Relaxed structures from a DFT study of the step OMe* → O* + CH3* (earlier: OMe is adsorbed alone) on bare Rh(111)

They can include metastable forms, forms that only their symmetry keeps from distorting, and reference structures, such as a clean host or a free molecule. Many lattices were held, and may come from another functional. Learned potentials proposed many of the starting structures, and made any amorphous part.

A slab (1 C, 3 H, 1 O and 64 Rh atoms), relaxed in r2SCAN+rVV10 with the first 32 atoms held:
69
Lattice="10.7142 0 0 -5.3571 9.2788 0 0 0 20" pbc="T T F"
Rh 0 1.546 4.75
Rh 2.679 1.546 4.75
Rh 5.357 1.546 4.75
Rh 8.036 1.546 4.75
Rh -1.339 3.866 4.75
Rh 1.339 3.866 4.75
Rh 4.018 3.866 4.75
Rh 6.696 3.866 4.75
Rh -2.679 6.186 4.75
Rh 0 6.186 4.75
Rh 2.679 6.186 4.75
Rh 5.357 6.186 4.75
Rh -4.018 8.506 4.75
Rh -1.339 8.506 4.75
Rh 1.339 8.506 4.75
Rh 4.018 8.506 4.75
Rh 1.339 0.773 6.937
Rh 4.018 0.773 6.937
Rh 6.696 0.773 6.937
Rh 9.375 0.773 6.937
Rh 0 3.093 6.937
Rh 2.679 3.093 6.937
Rh 5.357 3.093 6.937
Rh 8.036 3.093 6.937
Rh -1.339 5.413 6.937
Rh 1.339 5.413 6.937
Rh 4.018 5.413 6.937
Rh 6.696 5.413 6.937
Rh -2.679 7.732 6.937
Rh 0 7.732 6.937
Rh 2.679 7.732 6.937
Rh 5.357 7.732 6.937
Rh 2.673 0.005 9.095
Rh 5.353 0.03 9.137
Rh 8.029 0.005 9.095
Rh 10.709 0.003 9.094
Rh 1.334 2.32 9.093
Rh 4.013 2.324 9.085
Rh 6.69 2.324 9.081
Rh 9.367 2.323 9.095
Rh -0.004 4.644 9.093
Rh 2.698 4.628 9.134
Rh 5.351 4.642 9.085
Rh 8.008 4.629 9.137
Rh -1.345 6.962 9.09
Rh 1.334 6.96 9.093
Rh 4.015 6.963 9.093
Rh 6.689 6.961 9.095
Rh 2.633 1.533 11.252
Rh 5.351 1.512 11.296
Rh 8.063 1.531 11.252
Rh -0.009 1.554 11.256
Rh -1.338 3.872 11.258
Rh 1.322 3.872 11.257
Rh 3.97 3.894 11.301
Rh 6.723 3.889 11.296
Rh -2.682 6.196 11.255
Rh -0.008 6.191 11.254
Rh 2.665 6.198 11.257
Rh 5.346 6.232 11.252
Rh -4.021 8.508 11.256
Rh -1.349 8.504 11.255
Rh 1.335 8.502 11.258
Rh 4.007 8.509 11.256
O 5.343 3.101 12.709
C 5.348 3.097 14.138
H 4.454 2.577 14.493
H 6.247 2.58 14.485
H 5.348 4.13 14.494

A slab (1 C, 3 H, 1 O and 64 Rh atoms), relaxed in rev-vdW-DF2 with the first 32 atoms held:
69
Lattice="10.7142 0 0 -5.3571 9.2788 0 0 0 20" pbc="T T F"
Rh 0 1.546 4.75
Rh 2.679 1.546 4.75
Rh 5.357 1.546 4.75
Rh 8.036 1.546 4.75
Rh -1.339 3.866 4.75
Rh 1.339 3.866 4.75
Rh 4.018 3.866 4.75
Rh 6.696 3.866 4.75
Rh -2.679 6.186 4.75
Rh 0 6.186 4.75
Rh 2.679 6.186 4.75
Rh 5.357 6.186 4.75
Rh -4.018 8.506 4.75
Rh -1.339 8.506 4.75
Rh 1.339 8.506 4.75
Rh 4.018 8.506 4.75
Rh 1.339 0.773 6.937
Rh 4.018 0.773 6.937
Rh 6.696 0.773 6.937
Rh 9.375 0.773 6.937
Rh 0 3.093 6.937
Rh 2.679 3.093 6.937
Rh 5.357 3.093 6.937
Rh 8.036 3.093 6.937
Rh -1.339 5.413 6.937
Rh 1.339 5.413 6.937
Rh 4.018 5.413 6.937
Rh 6.696 5.413 6.937
Rh -2.679 7.732 6.937
Rh 0 7.732 6.937
Rh 2.679 7.732 6.937
Rh 5.357 7.732 6.937
Rh 2.673 0.005 9.105
Rh 5.353 0.026 9.144
Rh 8.03 0.005 9.105
Rh 10.709 0.003 9.105
Rh 1.334 2.321 9.103
Rh 4.013 2.323 9.098
Rh 6.69 2.323 9.095
Rh 9.368 2.322 9.105
Rh -0.004 4.643 9.103
Rh 2.695 4.63 9.142
Rh 5.352 4.642 9.098
Rh 8.011 4.63 9.144
Rh -1.345 6.962 9.1
Rh 1.334 6.961 9.103
Rh 4.014 6.963 9.104
Rh 6.689 6.961 9.106
Rh 2.639 1.534 11.27
Rh 5.351 1.514 11.309
Rh 8.062 1.532 11.27
Rh -0.006 1.552 11.274
Rh -1.338 3.87 11.275
Rh 1.322 3.87 11.276
Rh 3.974 3.891 11.313
Rh 6.722 3.887 11.309
Rh -2.68 6.194 11.272
Rh -0.005 6.189 11.271
Rh 2.667 6.198 11.276
Rh 5.348 6.226 11.27
Rh -4.02 8.507 11.273
Rh -1.347 8.503 11.272
Rh 1.337 8.502 11.275
Rh 4.01 8.508 11.274
O 5.343 3.101 12.739
C 5.345 3.1 14.175
H 4.442 2.578 14.531
H 6.249 2.579 14.528
H 5.345 4.143 14.531

A slab (1 C, 3 H, 1 O and 64 Rh atoms), relaxed in PBEsol with the first 32 atoms held:
69
Lattice="10.7142 0 0 -5.3571 9.2788 0 0 0 20" pbc="T T F"
Rh 0 1.546 4.75
Rh 2.679 1.546 4.75
Rh 5.357 1.546 4.75
Rh 8.036 1.546 4.75
Rh -1.339 3.866 4.75
Rh 1.339 3.866 4.75
Rh 4.018 3.866 4.75
Rh 6.696 3.866 4.75
Rh -2.679 6.186 4.75
Rh 0 6.186 4.75
Rh 2.679 6.186 4.75
Rh 5.357 6.186 4.75
Rh -4.018 8.506 4.75
Rh -1.339 8.506 4.75
Rh 1.339 8.506 4.75
Rh 4.018 8.506 4.75
Rh 1.339 0.773 6.937
Rh 4.018 0.773 6.937
Rh 6.696 0.773 6.937
Rh 9.375 0.773 6.937
Rh 0 3.093 6.937
Rh 2.679 3.093 6.937
Rh 5.357 3.093 6.937
Rh 8.036 3.093 6.937
Rh -1.339 5.413 6.937
Rh 1.339 5.413 6.937
Rh 4.018 5.413 6.937
Rh 6.696 5.413 6.937
Rh -2.679 7.732 6.937
Rh 0 7.732 6.937
Rh 2.679 7.732 6.937
Rh 5.357 7.732 6.937
Rh 2.673 0.005 9.075
Rh 5.352 0.029 9.112
Rh 8.03 0.004 9.075
Rh 10.709 0.003 9.075
Rh 1.333 2.321 9.073
Rh 4.013 2.323 9.068
Rh 6.691 2.323 9.067
Rh 9.368 2.323 9.075
Rh -0.005 4.644 9.073
Rh 2.697 4.629 9.109
Rh 5.352 4.642 9.069
Rh 8.009 4.629 9.112
Rh -1.345 6.962 9.072
Rh 1.333 6.961 9.073
Rh 4.014 6.963 9.073
Rh 6.689 6.961 9.075
Rh 2.637 1.533 11.209
Rh 5.352 1.517 11.249
Rh 8.065 1.529 11.21
Rh -0.006 1.553 11.214
Rh -1.337 3.871 11.214
Rh 1.323 3.871 11.214
Rh 6.72 3.885 11.249
Rh -2.681 6.194 11.212
Rh -0.007 6.189 11.213
Rh 2.666 6.198 11.214
Rh 5.348 6.229 11.208
Rh -4.02 8.507 11.213
Rh -1.348 8.503 11.212
Rh 1.336 8.501 11.214
Rh 4.009 8.508 11.214
Rh 3.978 3.889 11.251
O 5.346 3.099 12.657
C 5.35 3.097 14.083
H 4.448 2.574 14.444
H 6.254 2.575 14.438
H 5.35 4.14 14.444

A slab (1 C, 3 H, 1 O and 64 Rh atoms), relaxed in r2SCAN+rVV10 with the first 32 atoms held:
69
Lattice="10.7142 0 0 -5.3571 9.2788 0 0 0 19" pbc="T T F"
Rh 0 1.546 4.75
Rh 2.679 1.546 4.75
Rh 5.357 1.546 4.75
Rh 8.036 1.546 4.75
Rh -1.339 3.866 4.75
Rh 1.339 3.866 4.75
Rh 4.018 3.866 4.75
Rh 6.696 3.866 4.75
Rh -2.679 6.186 4.75
Rh 0 6.186 4.75
Rh 2.679 6.186 4.75
Rh 5.357 6.186 4.75
Rh -4.018 8.506 4.75
Rh -1.339 8.506 4.75
Rh 1.339 8.506 4.75
Rh 4.018 8.506 4.75
Rh 1.339 0.773 6.937
Rh 4.018 0.773 6.937
Rh 6.696 0.773 6.937
Rh 9.375 0.773 6.937
Rh 0 3.093 6.937
Rh 2.679 3.093 6.937
Rh 5.357 3.093 6.937
Rh 8.036 3.093 6.937
Rh -1.339 5.413 6.937
Rh 1.339 5.413 6.937
Rh 4.018 5.413 6.937
Rh 6.696 5.413 6.937
Rh -2.679 7.732 6.937
Rh 0 7.732 6.937
Rh 2.679 7.732 6.937
Rh 5.357 7.732 6.937
Rh 2.677 0.001 9.093
Rh 5.353 0.016 9.113
Rh 8.027 0.019 9.123
Rh 10.706 0.005 9.09
Rh -1.346 2.334 9.101
Rh 1.336 2.319 9.089
Rh 4.017 2.324 9.084
Rh 6.693 2.322 9.085
Rh -0.009 4.639 9.104
Rh 2.681 4.635 9.106
Rh 5.357 4.635 9.08
Rh 8.026 4.629 9.118
Rh -1.344 6.954 9.093
Rh 1.328 6.959 9.099
Rh 4.01 6.962 9.089
Rh 6.69 6.954 9.094
Rh 0.035 1.523 11.242
Rh 2.633 1.52 11.246
Rh 1.343 3.863 11.25
Rh 5.337 6.244 11.249
Rh -1.336 8.512 11.249
Rh 5.347 1.522 11.342
Rh 8.088 1.513 11.314
Rh -1.367 3.839 11.345
Rh 3.966 3.886 11.347
Rh 6.655 3.906 11.309
Rh -2.696 6.185 11.251
Rh -0.024 6.169 11.257
Rh 2.669 6.177 11.251
Rh -4.007 8.492 11.251
Rh 1.321 8.511 11.254
Rh 4.009 8.487 11.251
O 5.319 3.098 12.553
C 8.783 2.836 13.115
H 8.189 1.859 13.199
H -0.998 2.629 13.648
H 8.162 3.548 13.667

A slab (1 C, 3 H, 1 O and 64 Rh atoms), relaxed in rev-vdW-DF2 with the first 32 atoms held:
69
Lattice="10.7142 0 0 -5.3571 9.2788 0 0 0 19" pbc="T T F"
Rh 0 1.546 4.75
Rh 2.679 1.546 4.75
Rh 5.357 1.546 4.75
Rh 8.036 1.546 4.75
Rh -1.339 3.866 4.75
Rh 1.339 3.866 4.75
Rh 4.018 3.866 4.75
Rh 6.696 3.866 4.75
Rh -2.679 6.186 4.75
Rh 0 6.186 4.75
Rh 2.679 6.186 4.75
Rh 5.357 6.186 4.75
Rh -4.018 8.506 4.75
Rh -1.339 8.506 4.75
Rh 1.339 8.506 4.75
Rh 4.018 8.506 4.75
Rh 1.339 0.773 6.937
Rh 4.018 0.773 6.937
Rh 6.696 0.773 6.937
Rh 9.375 0.773 6.937
Rh 0 3.093 6.937
Rh 2.679 3.093 6.937
Rh 5.357 3.093 6.937
Rh 8.036 3.093 6.937
Rh -1.339 5.413 6.937
Rh 1.339 5.413 6.937
Rh 4.018 5.413 6.937
Rh 6.696 5.413 6.937
Rh -2.679 7.732 6.937
Rh 0 7.732 6.937
Rh 2.679 7.732 6.937
Rh 5.357 7.732 6.937
Rh 2.674 0.001 9.103
Rh 5.351 0.015 9.125
Rh 8.027 0.018 9.133
Rh 10.705 0.005 9.102
Rh -1.347 2.334 9.11
Rh 1.334 2.321 9.099
Rh 4.015 2.324 9.099
Rh 6.691 2.322 9.099
Rh -0.008 4.64 9.114
Rh 2.68 4.637 9.117
Rh 5.356 4.638 9.094
Rh 8.028 4.631 9.133
Rh -1.344 6.956 9.104
Rh 1.328 6.961 9.108
Rh 4.009 6.963 9.1
Rh 6.69 6.957 9.104
Rh 0.031 1.526 11.257
Rh 2.636 1.524 11.265
Rh 8.082 1.52 11.329
Rh 1.341 3.865 11.268
Rh 6.655 3.902 11.317
Rh -2.693 6.188 11.27
Rh -0.02 6.172 11.275
Rh 2.669 6.18 11.269
Rh 5.338 6.24 11.265
Rh -4.011 8.494 11.271
Rh -1.339 8.511 11.268
Rh 1.323 8.509 11.273
Rh 4.011 8.491 11.27
Rh 5.348 1.528 11.352
Rh -1.364 3.844 11.358
Rh 3.975 3.883 11.36
O 5.324 3.098 12.593
C 8.796 2.836 13.143
H 8.194 1.857 13.241
H -0.972 2.63 13.671
H 8.181 3.567 13.694

A slab (1 C, 3 H, 1 O and 64 Rh atoms), relaxed in PBEsol with the first 32 atoms held:
69
Lattice="10.7142 0 0 -5.3571 9.2788 0 0 0 19" pbc="T T F"
Rh 0 1.546 4.75
Rh 2.679 1.546 4.75
Rh 5.357 1.546 4.75
Rh 8.036 1.546 4.75
Rh -1.339 3.866 4.75
Rh 1.339 3.866 4.75
Rh 4.018 3.866 4.75
Rh 6.696 3.866 4.75
Rh -2.679 6.186 4.75
Rh 0 6.186 4.75
Rh 2.679 6.186 4.75
Rh 5.357 6.186 4.75
Rh -4.018 8.506 4.75
Rh -1.339 8.506 4.75
Rh 1.339 8.506 4.75
Rh 4.018 8.506 4.75
Rh 1.339 0.773 6.937
Rh 4.018 0.773 6.937
Rh 6.696 0.773 6.937
Rh 9.375 0.773 6.937
Rh 0 3.093 6.937
Rh 2.679 3.093 6.937
Rh 5.357 3.093 6.937
Rh 8.036 3.093 6.937
Rh -1.339 5.413 6.937
Rh 1.339 5.413 6.937
Rh 4.018 5.413 6.937
Rh 6.696 5.413 6.937
Rh -2.679 7.732 6.937
Rh 0 7.732 6.937
Rh 2.679 7.732 6.937
Rh 5.357 7.732 6.937
Rh 2.677 0 9.071
Rh 5.353 0.017 9.095
Rh 8.028 0.017 9.1
Rh 10.706 0.006 9.071
Rh -1.346 2.333 9.08
Rh 1.336 2.32 9.069
Rh 4.015 2.322 9.065
Rh 6.695 2.32 9.069
Rh -0.006 4.639 9.083
Rh 2.682 4.637 9.085
Rh 5.357 4.637 9.064
Rh 8.026 4.629 9.101
Rh -1.343 6.955 9.074
Rh 1.328 6.962 9.08
Rh 4.01 6.964 9.069
Rh 6.69 6.957 9.073
Rh 0.034 1.526 11.203
Rh 2.634 1.522 11.205
Rh 1.347 3.866 11.207
Rh -2.694 6.19 11.209
Rh -0.019 6.173 11.214
Rh 2.671 6.179 11.209
Rh 5.337 6.241 11.206
Rh -4.01 8.494 11.208
Rh -1.338 8.511 11.206
Rh 1.323 8.512 11.212
Rh 4.012 8.49 11.208
Rh 5.343 1.534 11.288
Rh 8.085 1.519 11.277
Rh -1.365 3.845 11.287
Rh 3.977 3.882 11.292
Rh 6.651 3.902 11.263
O 5.317 3.098 12.51
C 8.776 2.78 13.008
H 8.159 1.788 13.118
H -1.001 2.556 13.55
H 8.149 3.492 13.577
